DFT results

r2SCAN-D4/SMD//B3LYP-D4 gives aqueous silicon–hydrogen bond oxidation in the Si(SiH₃)₂F–H cluster model of Si with peracetic acid as the oxidizing agent (3 further explicit waters, etchant at 1 mol/L, multistep oxidation) (remark: this method missed its lab check; the change with temperature is unreliable) a log10 k (Eyring, per bond, k in s⁻¹, 80 °C, 1 M etchant) of 5.3. r2SCAN-D4/SMD//B3LYP-D4 predicts that the scission by HF(aq) with H₃PO₄(aq) of the Si–N bond in the SiF₃-NHSiH₃ cluster model of SiN_x (3 further explicit waters, etchant at 1 mol/L, its parts already together, associative path) (remark: this method missed its lab check; the change with temperature is unreliable; rough, as its top isn't a saddle; ωB97M-V's Si-N barriers are far below those from measured etch rates) has a log10 of the per-bond transition state theory rate in s⁻¹ at 80 °C with 1 M preformed etchant complex of 5.5 and a log10 of the per-bond transition state theory rate in s⁻¹ at 160 °C with 1 M preformed etchant complex of 7.2.